We ran r2SCAN+rVV10 on a shorted capacitor of polar (Pca21) Hf0.5Zr0.5O2 (001) between Ti-ended TiN(111) electrodes (8 cation planes thick, ordered alloy, rock-salt TiN strained to fit the film, abrupt single-domain model, polarization counted from cubic fluorite, polarized from bottom to top, with one added O atom between cation planes 3 and 4 from the bottom, one per 79 Å², neutral cell, planes counted from the interface that the polarization points away from) (remark: not checked against measurements; the film became distorted at an interface) and found that its Fermi-level density of states of cation layer 1 is 0.19 per eV per cation, its Fermi-level density of states of cation layer 2 is 0.0078 per eV per cation, its Fermi-level density of states of cation layer 3 is 0.00078 per eV per cation, its Fermi-level density of states of cation layer 4 is 8.5e-05 per eV per cation, its Fermi-level density of states of cation layer 5 is 0.00026 per eV per cation and its Fermi-level density of states of cation layer 6 is 0.0054 per eV per cation.
We ran HSE06 on r2SCAN geometries on an H atom (of a hydroxyl; nearest O at 0.973 and 2.18 Å; its O has In at 2.19 Å (which has 6 O), In at 2.27 Å (6 O), In at 2.29 Å (5 O)) at interstitial H (charge -1; as a hydroxyl; nearest metals In at 2.6 Å, In at 2.7 Å, In at 2.7 Å, In at 2.9 Å and In at 3.5 Å) in amorphous form of In₂O₃ (remark: such values missed their lab check, which had only other elements; a learned potential made the glass; it may ionize in a larger cell; metals trap two of the electrons, and in HSE06 such forms are almost never as stable as charge +1; includes a lasting rearrangement of the glass) and found that its nuclear quadrupole coupling constant C_Q of ²H is 0.277 MHz and its ηQ is 0.00.
We ran r2SCAN+rVV10 on the ZrSe₂(1L)/Al₂Se₃(1L) stack (polar Al₂Se₃, α-In₂Se₃ prototype) (1×1 top layer, 1×1 polar bottom layer strained to fit, its intrinsic dipole pointing to ZrSe₂ above its fourfold side) (remark: not checked against measurements; rough, as the gap is nearly or fully closed) and found that its valence band offset (ZrSe₂ VBM minus polar-layer VBM) is -0.823 eV, its valence band maximum of ZrSe₂ relative to the vacuum level below the polar layer is -7.768 eV, its CBO (ZrSe₂ CBM minus polar-layer CBM) is -2.050 eV and its lowest conduction-band energy of ZrSe₂ referred to the vacuum on the polar-layer side of the heterostructure is -6.934 eV.
We ran HSE06 on Pt on Si's site in ZrSiO4 [I41/amd] and found that its free-to-bound emission linewidth at 300 K (electron capture in charge state 0) is 0.84 eV.
When the recoil ejection of SiH from the surface of (0001)-oriented 4H-SiC surface bearing one H per top Si atom (0.98 nm² cell, 0 K, initial velocity along the outward normal given to the whole SiH unit, which is anchored by 3 Si-C bonds and whose Si sits 1.49 Å below the top atom) is calculated with r2SCAN (remark: Bader's method divides the host's own bonds unreliably), the QTAIM charge of the kicked Si atom prior to the kick is 2.69 e and the pre-recoil average Bader net charge of the carbon atoms bonded to it is -2.73 e.
When a C atom (bonded to 3 H and Ga; one of 2 alike) of intact adsorbed GaMe2Cl on hydroxylated α-cristobalite SiO₂(101) (single silanols, 4.9 OH/nm²) (θ = 0.61 nm⁻²) is calculated with r2SCAN+rVV10, the interatomic distance between bonded C and H atoms is 1.09 Å, the interatomic distance between bonded C and Ga atoms is 1.94 Å and the height above the topmost non-hydrogen atom of the adsorbate-free surface is 2.7 Å.
When Sn replacing As (SnAs) in zinc-blende gallium monoarsenide (charge 0, spin 1/2, about C1 symmetry, nucleus: Ga with 3 As at 2.43 to 2.45 Å and 1 Sn at 2.65 Å, 2.65 Å from the atom with the most spin) is calculated with HSE06 (remark: probably depends on the cell's size; sensitive to the k-mesh), the ∫(ρ↑ − ρ↓) dV over the atom's Voronoi cell is 0.143 electrons, the spin-up minus spin-down s occupation in the atom's PAW sphere is 0.006 electrons, the p-projected spin magnetization within the atom's PAW sphere is 0.106 electrons and the integrated d spin density inside the atomic PAW sphere is 0.013 electrons.
When an O atom (neighbours Zn at 1.90 Å (which has 4 O), Ga at 1.96 Å (6 O), In at 2.09 Å (6 O)) in amorphous InGaZnO4 of low density (5.53 g/cm³) (defect-free, quenched sample 7, 1 eV broadening, energy scale calibrated to ZnO's measured peak) is calculated with r2SCAN with half a core hole (remark: not checked against measurements; a learned potential made the glass), the X-ray absorption cross-section σ at O K-edge peak 1 of 4 is 1.03 Mb, the σ_peak (O K-edge, 2nd of 4 peaks) is 0.76 Mb, the O K-edge absorption cross section at the 3rd of 4 peaks is 0.84 Mb and the σ_peak (O K-edge, peak 4 of 4) is 0.50 Mb.